1. Sr3Al2Ge2 (space group Immm, no. 71): optB88-vdW (remark: doubtful: it includes the strain energy of another functional's geometry) formation energy from the elements -0.7 eV atom⁻¹
2. La6NSe3S2 (space group C2/m, no. 12): HSE (remark: doubtful: it includes the strain energy of another functional's geometry) formation energy from the elements -2.1 eV atom⁻¹
3. V5Mo4Rh (space group P4/mmm, no. 123): PET-OMAD-S (machine-learned potential) formation energy from the elements -0.2 eV atom⁻¹
4. vanadium(V) oxide (V2O5) (space group C2/m, no. 12): rVV10 (remark: doubtful: it relaxed to a cell whose proportions differ from the given one's by over 8%) formation energy from the elements -2.4 eV atom⁻¹ [experiment: V2O5 (Pmmn): formation enthalpy = -1559 kJ/mol, or -2.3076 eV/atom (298 K)]
5. CrMoAs2 (space group Pmc21, no. 26): HSE (remark: doubtful: it includes the strain energy of another functional's geometry) formation energy from the elements 0.0 eV atom⁻¹
6. IrPt2 (space group P-3m1, no. 164): MS0 (remark: doubtful: it includes the strain energy of another functional's geometry) formation energy from the elements 0.1 eV atom⁻¹
7. ZrMnPt2 (space group I4/mmm, no. 139): PET-OMat-S (machine-learned potential) formation energy from the elements -0.8 eV atom⁻¹
8. Cs2MgSnS4 (space group I-42m): MACE-MPA-0 (machine-learned potential) formation energy from the elements -1.0 eV atom⁻¹
9. In3Bi3Se3S5 (space group P1, no. 1): HSE (remark: doubtful: it includes the strain energy of another functional's geometry) formation energy from the elements -0.4 eV atom⁻¹
10. In4AlBP4As2 (space group P1, no. 1): PET-OMat-S (machine-learned potential) formation energy from the elements -0.2 eV atom⁻¹
11. PtPd4Se8 (space group R-3m, no. 166): r²SCAN formation energy from the elements -0.3 eV atom⁻¹
12. Hf3TiIn (space group Cmcm, no. 63): vdW-DF3-opt2 (remark: doubtful: it includes the strain energy of another functional's geometry) formation energy from the elements -0.1 eV atom⁻¹